First-principles data

Crystal  System  Method  Remark  Energy relative to the bulk rutile (P42/mnm) phase and free HF at 0 K [meV per cation]  Energy of the crystal that it was cut from relative to the bulk rutile (P42/mnm) phase [meV per cation]
unsupported (100) thin film of I41/amd anatase TiO2 with a thickness of 8 metal-atom layers  2×1 cell, with 7 HF taken up on each face per 72 Å² cell  r²SCAN+rVV10  not checked against measurements; these methods wrongly put other TiO2 phases below rutile  -265.0  -4.3